Simulation summary

formula; case; functional; remark; initial-state O 1s binding-energy shift (relative to its element's mean in the defect-free film) [eV]; initial-state O 1s binding-energy shift (relative to the same atom without the defect) [eV]
InGaZnO4 (amorphous, low density, 5.53 g/cm³); "O atom (bonded to 4 In; 3.57 Å from the defect) at an O vacancy holding one H (charge -1; as H on metal; the missing O was bonded to 1 In and 2 Zn; nearest metals Zn at 1.2 Å, In at 1.9 Å, Zn at 2.1 Å, Ga at 3.1 Å and Zn at 3.7 Å)"; DFT (r2SCAN); "not checked against measurements; a learned potential made the glass; metals trap two of the electrons, and in HSE06 such forms are almost never as stable as charge +1; includes a lasting rearrangement of the glass; without the cell's charged background, about 0.2 eV higher per unit of positive charge; with the core hole its sign may differ"; -0.32; -0.20
amorphous In-Ga-Zn-O (In:Ga:Zn = 2:1:1); "O atom (bonded to 2 In and 1 Ga; 3.18 Å from the defect) at an O vacancy (charge +2; the missing O was bonded to 1 In, 1 Ga and 1 Zn; nearest metals Ga at 2.1 Å, Zn at 2.1 Å, In at 2.3 Å, In at 3.7 Å and In at 3.8 Å)"; DFT (r2SCAN); "not checked against measurements; a learned potential made the glass; without the cell's charged background, about 0.2 eV higher per unit of positive charge; with the core hole its sign may differ"; 0.18; 0.41